Task: estimate the transition-state theory on ωB97M-V//r²SCAN+rVV10 result for the reaction O-H* + Hf(MeCp)2Me(OMe) → O-Hf(MeCp)2(OMe)* + CH4 (Hf(MeCp)2Me(OMe) = methoxo(methyl)bis(methylcyclopentadienyl)hafnium) at a full inhibitor layer of bis(dimethylamino)dimethylsilane (bound by SiMe2(NMe2)2 + H* → SiC4H12N* + C2H7N; 2.1 per nm²) on amorphous SiO<sub>2</sub> film surface with an areal OH density of 4.1/nm² (in-plane cell area 1.45 nm², pressure of the gas 10 Pa) (remark: not checked against measurements; one patch of a glass that a learned potential made; the slab has a lower form; with estimated vibrations).
Answer: Arrhenius activation energy referenced to the adsorbed state at 250 °C 1.57 eV, decadic logarithm of the rate coefficient in s⁻¹ for reaction out of the adsorbed state at 250 °C -2.3, log10 of the reverse rate constant in s⁻¹ at 250 °C 3.2 and log10 of the reactive sticking probability at 250 °C -12.0